formula & space group & system & functional & N(E) within ~0.4 eV of E$_F$ [states/eV per atom] \\
\hline
Ir$_2$Lu$_2$O$_7$ & Fd$\bar{3}$m & - & HSEsol & 0.356 \\
W$_2$Ta$_2$S$_5$Se$_3$ & P3m1 & neutral selenium vacancy (site 3 of 3), 36-atom host supercell & rev-vdW-DF2 & 0.325 \\
Ga$_2$Cu$_2$NiPdZr$_2$ & P$\bar{4}$m2 & neutral nickel vacancy, 32-atom host supercell & DFT (r2SCAN) & 0.426 \\
Ti2Sn & P63/mmc & W substituting for Sn, 1 in 12 & HSEsol & 0.617 \\